DFT-r2SCAN run on AlO3Sc (P63cm) finished: ρ = 3.89 g/cm³, atomization energy per atom = 6.80 eV atom⁻¹; vs expt.: AlO3Sc (perovskite, Pnma): density 4.28 g/cm³
DFT-r2SCAN run on NNb3Zn (Cmcm) finished: ρ = 8.24 g/cm³, formation energy ΔE_cp relative to the most competing phases = 60 meV/atom, atomization energy per atom = 5.78 eV atom⁻¹, density of states at the Fermi level = 0.44 per eV per atom
DFT-r2SCAN run on Al12Mn (Im-3) finished: ρ = 3.03 g/cm³, formation energy ΔE_cp relative to the most competing phases = 3 meV/atom, atomization energy per atom = 3.63 eV atom⁻¹, density of states at the Fermi level = 0.29 per eV per atom
r2SCAN+rVV10 run on HfNb5 (P-3m1) finished: ρ = 9.61 g/cm³, formation energy ΔE_cp relative to the most competing phases = 40 meV/atom, atomization energy per atom = 6.69 eV atom⁻¹, density of states at the Fermi level = 1.44 per eV per atom
DFT-PBEsol run on Ag8Au2CaK (Pmmm) finished: ρ = 9.01 g/cm³, density of states at the Fermi level = 0.29 per eV per atom
r2SCAN+rVV10 run on InNSZn (Pmn21) finished: ρ = 5.45 g/cm³, formation energy ΔE_cp relative to the most competing phases = 35 meV/atom
r2SCAN+rVV10 run on AuPtTe4 (C2/m) finished: ρ = 9.79 g/cm³, formation energy ΔE_cp relative to the most competing phases = 9 meV/atom, atomization energy per atom = 3.57 eV atom⁻¹, density of states at the Fermi level = 0.36 per eV per atom
DFT-r2SCAN run on Al6CoRh (P-6m2) finished: ρ = 4.63 g/cm³, formation energy ΔE_cp relative to the most competing phases = 14 meV/atom, atomization energy per atom = 4.49 eV atom⁻¹, density of states at the Fermi level = 0.16 per eV per atom
DFT-r2SCAN run on Ge3Zr5 (P63/mcm) finished: ρ = 7.05 g/cm³, formation energy ΔE_cp relative to the most competing phases = -13 meV/atom, atomization energy per atom = 5.89 eV atom⁻¹, density of states at the Fermi level = 0.42 per eV per atom; vs expt.: density 7.29 g/cm³ (Mn5Si3 type, x-ray density)
DFT-r2SCAN run on CaMg2N4W (Pmn21) finished: ρ = 4.86 g/cm³, formation energy ΔE_cp relative to the most competing phases = 1 meV/atom, atomization energy per atom = 5.22 eV atom⁻¹
r2SCAN+rVV10 run on CaTe2Y (P4/nmm) finished: ρ = 5.28 g/cm³, atomization energy per atom = 4.62 eV atom⁻¹, density of states at the Fermi level = 0.369 per eV per atom
DFT-r2SCAN run on cristobalite-type BO4P finished: ρ = 2.79 g/cm³, formation energy ΔE_cp relative to the most competing phases = -180 meV/atom, atomization energy per atom = 5.94 eV atom⁻¹; vs expt.: density 2.802 g/cm³ (high-cristobalite type, X-ray density)